First-principles data

interstitial H near the interface of nitrided SiO2 on 4H-SiC(11-20), 1.5 Å into the 4H-SiC from interface 2, bonded to 1 N at charge +1, bonded to 2 Si at charge -1 | HSE06 hybrid DFT (remark: one site in one model; its depth differs with its charge; this method missed its lab check; includes rebonding) | total mass-weighted displacement, +1/-1: 3.2 amu^½ Å
clean Ru(0001), C atom (in C9H9O3Ru; bonded to 2 H and C, and to Ru of the surface) of the adsorbed product of the step Ru(dmbd)(CO)3 → C9H9O3Ru* + H* (Ru(dmbd)(CO)3 dissociates at a C-H bond of one of the diene's methyls; dmbd = 2,3-dimethylbutadiene), at a coverage of 0.99/nm² | r²SCAN ΔSCF on r²SCAN+rVV10 geometries (remark: not checked against measurements; the product may have lower forms) | core-level C 1s binding-energy shift (relative to C bonded to 2 H, C and Ru in gaseous Ru(dmbd)(CO)3, after adding the adsorbate-free surface's work function): -1.22 eV | initial-state part of the C 1s shift (relative to C bonded to 2 H, C and Ru in gaseous Ru(dmbd)(CO)3, after adding the adsorbate-free surface's work function): 0.88 eV | final-state (screening) part of the C 1s shift (relative to C bonded to 2 H, C and Ru in gaseous Ru(dmbd)(CO)3, after adding the adsorbate-free surface's work function): -2.10 eV
substitutional Ge_(1−x)B_x (Fd-3m, x = 3.12%, [B] = 1.4×10²¹ cm⁻³), neutral dopants arranged periodically, fixed undoped r2SCAN cell, without spin-orbit interaction, E_c evaluated at L | r2SCAN meta-GGA (remark: the same calculation in HSE06 missed its lab check; the band edge that is followed isn't the host's outermost in this method) | computed Δ(E_C − E_V) of the pristine host with the same density p of jellium-compensated holes: 0.015 eV
C₂H₂* → 2 CH* on Rh(211) | rev-vdW-DF2 (remark: not checked against measurements) | energy change of the surface reaction, each species adsorbed on its own: -0.29 eV
isolated neutral Cl–Ag atom pair, energetically lowest electronic state obtained | scalar-relativistic r²SCAN | energy of the next electron configuration found above the lowest at 0.25 Å separation: 0.52 eV | energy of the next electron configuration found above the lowest at 0.3 Å separation: 0.44 eV | energy of the next electron configuration found above the lowest at 0.4 Å separation: 0.21 eV
YCuP2 (P4/nmm), r2SCAN structure | HSE06 hybrid DFT | ρλ along the a axis at constant λ: 13.2 ×10⁻¹⁶ Ω m² | ρ₀λ product along c (constant mean free path approximation): 412 ×10⁻¹⁶ Ω m² | ratio λ/⟨σ⟩ of mean free path to direction-averaged conductivity (constant λ): 19.5 ×10⁻¹⁶ Ω m²
Pca2₁ ZrO₂ with Ga on 3.12% and Ta on 3.12% of the cation sites, σ = 0, Zr₃₀GaTaO₆₄ SQS (one configuration), monodomain, direction 1 = longest axis, direction 3 = +P defined from the fluorite structure | r²SCAN+rVV10 (remark: not checked against measurements) | piezoelectric modulus d33: -2.6 pm/V | piezoelectric modulus d31: -4.0 pm/V | piezoelectric modulus d32: -3.3 pm/V | piezoelectric modulus d15: -3.7 pm/V | piezoelectric modulus d24: 9.4 pm/V | d33,f of a substrate-clamped film along the c axis: -4.75 pm/V
Ga₂O₃ with an amorphous structure, Ga atom (bonded to 4 O; 3.74 Å from the defect) at interstitial H (charge +1; as a hydroxyl; nearest metals Ga at 2.4 Å, Ga at 2.5 Å, Ga at 2.7 Å, Ga at 3.1 Å and Ga at 3.3 Å) | LAK on r²SCAN geometries (remark: such values missed their lab check; a learned potential made the glass; includes a lasting rearrangement of the glass; the sign means little, as η is near 1) | ⁷¹Ga quadrupole coupling constant (C_Q): 20.5 MHz
a-In–Ga–Zn–O with cation ratio In:Ga:Zn = 3:1:2, O atom (bonded to 3 In and 1 Zn; 3.33 Å from the defect) at an O vacancy holding one H (charge +1; as H on metal; the missing O was bonded to 3 In and 1 Zn; nearest metals Zn at 1.8 Å, In at 2.1 Å, In at 2.5 Å, In at 2.6 Å and Zn at 3.6 Å) | HSE06 on r²SCAN geometries (remark: such values missed their lab check; a learned potential made the glass; the sign means little, as η is near 1) | C_Q(¹⁷O): 1.61 MHz
organosilicate glass (SiCOH) with CH3/Si = 1 (Si₂₂C₂₂O₃₃H₆₆ model), reaction Si-CH3 + H2O → Si-OH + CH4 of one molecule with one Si-CH3 bond, single site chosen for a low-energy transition state: bond length 1.85 Å, Si under attack with 2 O and 2 C neighbors, departing C with 3 H and 1 Si neighbors and angles to the bond of 111°, 111° and 113° | PBE0-D3(BJ) on r²SCAN+rVV10 geometries (remark: the same calculation in r2SCAN+rVV10 missed its lab check on reaction energies; the glass is a bond-switching model) | ΔE_rxn (vs. free molecule + empty glass, by-product removed to the gas phase, negative = favourable): -1.07 eV
gaseous Mo(OMe)4, name: tetramethoxomolybdenum | binary-encounter-Bethe (BEB) theory on Hartree-Fock orbitals with an ωB97M-V threshold (remark: not checked against measurements; its ionization threshold is unsure; Hartree-Fock's electronic state may differ from DFT's; a ground state's spin is unsure) | maximum total EI cross section: 21.8 Å² | electron energy at the ionization cross section maximum: 85 eV
Si-I, interstitial scandium, charge +2, spin 1/2, about C3v symmetry, nucleus: Si with 4 Si at 2.33 to 2.35 Å, 4.82 Å from the atom with the most spin | r²SCAN on HSE06 geometries (remark: the isotropic part lacks core polarization) | ²⁹Si a_iso: -18.4 MHz | ²⁹Si anisotropic HFCC A_aniso (A∥ = A_iso + 2A_aniso): -0.02 MHz